Simulation summary

defect chalcopyrite ZnGa2Se4 (I-4), (102) surface, atoms: as cut by r²SCAN+rVV10 → ionization energy (IE) calculated with a semilocal XC functional 5.73 eV, electron affinity at the semilocal level 3.67 eV
BaAuSb (P6₃/mmc) by PBE → E_f -0.94 eV/atom
ZnO grown in a hydrogen ambient (10^0 bar, 950 °C, anion share 1) with Li at a doping level of 10^15 cm⁻³ and given a post-growth anneal at 950 °C by VASP (PBEsol with hybrid band edges) (remark: hydrogen from H2 or its compound with the anion, whichever gives it the lower chemical potential) → electronic chemical potential μe at room temperature 1.42 eV, log₁₀(solubility/cm⁻³) 20.49, chemical-potential supersaturation -1.46 eV
RbBaSrPt (P3m1) by r²SCAN+rVV10 → ρ_calc 4.14 g/cm³, E_hull (compound itself excluded from the hull) 49 meV per atom, cohesive energy 3.24 eV/atom, total density of states (TDOS) at EF 0.51 per eV per atom
WS₂ with Nb impurities at 10^20.55 cm⁻³, grown at 1100 °C under conditions corresponding to 0.88 on a scale from anion-poor (0) to anion-rich (1) by HSE06 defect energies with mass action (remark: an upper limit) → log10 of the number of compensating elementary charges per cm³ 12
SiC (polytype 4H, dopant Al, dopant concentration 10^19.2/cm³, growth temp. 1600 °C, anion share 1) by VASP (PBEsol with hybrid band edges) → decimal logarithm of the hole number density per cubic centimetre 16.80, acceptor binding energy 0.354 eV, log₁₀(solubility/cm⁻³) 19.46, chemical-potential supersaturation -0.162 eV
KNbO3 (Amm2), (100) surface by r²SCAN+rVV10 → surface energy 1.11 J m⁻²
vacancy (CN = 4 site) neighboring Sn (HfO₂ host, Δμ(O) = −3 eV) by VASP (PBEsol, Makov-Payne) → structural relaxation energy associated with the first electron 1.39 eV, U value of the defect -0.494 eV
ScSn2 (I41/amd) by r2SCAN → volume per atom 23.5 Å^3/atom
Bi2MnO6 (P42/mnm) by r²SCAN+U → volume per atom 13.0 Å^3/atom
L12 Pt3In (Pm-3m) by r2SCAN → net spin moment 0.00 Bohr magnetons per atom
GaIn3Sb4 at −1.4% strain by HSE with spin-orbit coupling, exact exchange interpolated by composition → min(EX, EL) − EΓ 0.206 eV
NiCuSb2 (P-3m1), (10-10) surface by RPBE → RPBE adsorption energy of C 4.10 eV, ΔE_CH₃* (RPBE) 1.01 eV, RPBE-calculated ΔE_ads(C) − ΔE_ads(CH₃) 3.09 eV
YMgSi (I4/mmm), (110) face by r2SCAN → E_vac − EF 2.94 eV
α-Hg₂MoO₄ (C2/c) by r²SCAN+rVV10 → E_f -1.40 eV/atom
ordered Rb₀.₅K₀.₅SiH₃ (R3̄m) by r2SCAN → E_f -0.16 eV/atom
La₂Ru₂Pb (Cmmm) by r2SCAN (remark: the magnetic order is undecided) → largest site-resolved magnetic moment 0.37 μ_B, magnetisation μ0M 0.00 T, absolute spin polarisation at the Fermi level 0.0 %, energy change from FM to the most stable non-FM ordering -2.8 meV per magnetic atom
CaLuO(BO₃) (Pnma) by r²SCAN+rVV10 → E_f -3.42 eV/atom
LaNi₂Si₂ (I4/mmm), (112) face, NSP calculation by r2SCAN → E_vac − EF 3.57 eV
ZrNCl (P4/nmm), (001) face by band alignment in G0W0 (on r²SCAN's bands) → G0W0 ionization potential 8.43 eV, G0W0 electron affinity of the most stable surface 5.35 eV
Y₃Ni₇B₂ (R3̄m) by r2SCAN → net spin moment 0.00 Bohr magnetons per atom
Rh on Rh(100), at 670 K and 0.5 ML/s by PBE → terrace migration energy Em 0.912 eV, downward interlayer diffusion barrier 1.21 eV
PtIn (P6/mmm), (0001) face by BEEF-vdW, on RPBE's structures → ΔE_COOH* (BEEF-vdW) -0.41 eV, ΔE_HCOO* (BEEF-vdW) -1.01 eV, BEEF-vdW adsorption energy difference (COOH minus HCOO) 0.60 eV
Pb₈Zn₃F₂₂ (Pc) by r2SCAN → E_f -2.57 eV/atom
KGeSiH (P3m1), (112̄1) face by r²SCAN+rVV10 (remark: may be polar) → surface energy 0.72 J m⁻²
K₂LiYH₆ (Fm3̄m) by r2SCAN → theoretical Eg 2.86 eV
Nb₂₀Al₄Sn₁₂O (P6̄2m), NSP calculation by r2SCAN → volume per atom 18.4 Å^3/atom
MgSnI₄ (P3̄1m) by r²SCAN+rVV10 → E_f -0.86 eV/atom
NbBrCl (F4̄3m), (100) face by r²SCAN+rVV10 → ionization energy (IE) calculated with a semilocal XC functional 4.30 eV, electron affinity at the semilocal level 2.54 eV
BaPoO₃ (Pnma) by r2SCAN → E_f -1.90 eV/atom
FeSi (Pm3̄m) by PBE → volume per atom 10.5 Å^3/atom
Na₃Ca₂BiO₆ (Fddd), (103) face by r²SCAN+rVV10 → surface energy 0.89 J m⁻²